Simulation summary

Te (Pm-3m) (-3% uniaxial strain along [110]) was studied in PBEsol, where its average DOS within approximately ±0.2 eV of the Fermi level equals 0.565 states/eV per atom, its ⟨vF⟩ equals 15.48 10⁵ m/s and its tension-positive uniaxial stress equals -0.351 GPa.

TiMoSe4 (P-6m2) (-1% uniaxial strain along [0001]) was studied in GFN1-xTB (tight binding) (remark: doubtful: it relaxed to a cell whose proportions differ from the given one's by over 8%), where its average DOS within approximately ±0.2 eV of the Fermi level equals 0.309 states/eV per atom, its strain energy Es equals 0.770 meV atom⁻¹ and its tension-positive uniaxial stress equals -0.873 GPa.

L12 Pt3Fe (Pm-3m) was studied in LDA (remark: not the ground state), where its average DOS within approximately ±0.2 eV of the Fermi level equals 1.279 states/eV per atom, its ⟨vF⟩ equals 2.889 10⁵ m/s, its spin polarisation in the vicinity of the Fermi level equals -38.52 % and its maximum local spin moment equals 3.163 μ_B. When it is measured, the ordered moment is 3.3 μB (Cu3Au type, for Fe, 0 K, saturation moment).

InCoO3 (P4mm) (at 6 GPa) was studied in r2SCAN (remark: doubtful), where its average DOS within approximately ±0.2 eV of the Fermi level equals 0.192 states/eV per atom.